First-principles data

NiRu<sub>2</sub>W (P4/mmm) | HSE06 | formation enthalpy 0.0 eV atom⁻¹
AuCuSr<sub>4</sub>Sb<sub>2</sub> (P4/mmm) | r2SCAN | formation enthalpy -0.9 eV atom⁻¹
Ni<sub>2</sub>WSi<sub>2</sub> (I4/mmm) | PBEsol | formation enthalpy -0.3 eV atom⁻¹
Ni7PtSn8 (P-3m1) | revTPSS (remark: doubtful: it includes the strain energy of another functional's geometry) | formation enthalpy -0.3 eV atom⁻¹
Al<sub>4</sub>Co<sub>2</sub>Sc<sub>3</sub> (P-6), FM spin arrangement | LDA (remark: doubtful: it includes the strain energy of another functional's geometry) | formation enthalpy -0.6 eV atom⁻¹
RuFe<sub>2</sub>Cr (I-4m2) | RPA@PBEsol (remark: doubtful: it includes the strain energy of another functional's geometry) | formation enthalpy 0.1 eV atom⁻¹
FeMn<sub>2</sub>Ge<sub>3</sub> (Cmmm) | PET-OMat-S (machine-learned potential) | formation enthalpy -0.2 eV atom⁻¹
HfBi2 (Pnma) | PET-OMat-S (machine-learned potential) | formation enthalpy -0.1 eV atom⁻¹
Sn<sub>2</sub>NbZrTe<sub>8</sub> (Pm) | r2SCAN+D3(BJ) | formation enthalpy -0.4 eV atom⁻¹
InSbS<sub>2</sub> (R3m) | optB88-vdW (remark: doubtful: it includes the strain energy of another functional's geometry) | formation enthalpy -0.4 eV atom⁻¹
CrMnB<sub>4</sub> (P6/mmm) | MS-PBEl (remark: doubtful) | formation enthalpy -0.3 eV atom⁻¹
IrCo<sub>3</sub>Ta<sub>2</sub> (R-3m) | r2SCAN | formation enthalpy -0.3 eV atom⁻¹
ordered MnIn<sub>0.5</sub>Al<sub>0.5</sub> (P4/mmm) | MACE-MPA-0 (machine-learned potential) (remark: doubtful: the cells may differ in a second way, such as a distortion that only some of them made, so their differences needn't come from the stated change) | formation enthalpy 0.0 eV atom⁻¹
MnAg<sub>2</sub>SO<sub>6</sub> (R3) | LAK (remark: doubtful: it includes the strain energy of another functional's geometry) | formation enthalpy -1.1 eV atom⁻¹
Al<sub>4</sub>CuYGe<sub>2</sub> (R-3m) | vdW-DF | formation enthalpy -0.4 eV atom⁻¹
Ru<sub>8</sub>Si (I4/mmm) | PBEsol | formation enthalpy 0.0 eV atom⁻¹
MoVB<sub>2</sub> (Cc) | BLYP (remark: doubtful: it includes the strain energy of another functional's geometry) | formation enthalpy -0.5 eV atom⁻¹
RhCs<sub>3</sub>ClF<sub>5</sub> (Cm) | PBEsol | formation enthalpy -2.2 eV atom⁻¹
Ba2TiBiSe6 (R-3) | PBEsol | formation enthalpy -1.1 eV atom⁻¹
GaAgClBr<sub>3</sub> (P1) | PBEsol | formation enthalpy -0.8 eV atom⁻¹
BiSr<sub>3</sub>O<sub>6</sub> (R-3) | BLYP | formation enthalpy -2.2 eV atom⁻¹
Al<sub>4</sub>Au<sub>3</sub>ZnMg<sub>2</sub>Sr<sub>2</sub> (Cm) | SevenNet-l3i5 (machine-learned potential) | formation enthalpy -0.5 eV atom⁻¹
SnNi<sub>5</sub> (C2/m) | OFR2 (remark: doubtful: it includes the strain energy of another functional's geometry) | formation enthalpy -0.1 eV atom⁻¹
In<sub>4</sub>Fe (Im-3m) | PBEsol | formation enthalpy 0.1 eV atom⁻¹